DFT results

Task: estimate the DFT-r2SCAN result for Cu2Ca4SrN4 in P4/ncc.
Answer: second-order elastic constant C11 114 GPa, second-order elastic constant C12 49.4 GPa, second-order elastic constant C13 42.0 GPa, second-order elastic constant C33 160 GPa, second-order elastic constant C44 28.5 GPa and second-order elastic constant C66 41.9 GPa

Task: estimate the DFT-r2SCAN result for Cr2MnGeSe6 in R3.
Answer: shear modulus 39.6 GPa, Young's modulus of elasticity 101 GPa, Poisson's ratio ν 0.27, mass density 5.59 g cm⁻³, bulk modulus 74.5 GPa and A^U 0.11